Computed values

1. wurtzite zinc monoxide, Se_i: the study of a defect (r²SCAN, against HSE06's band edges) defect formation energy at mid-gap under the most favorable growth conditions 3.98 eV, interstitial E_f at E_F = E_g/2 (elemental chemical potential) 3.98 eV
2. Ta2ZrB4 (#71), (015)-oriented surface: r²SCAN surface energy per unit area 3.22 J/m^2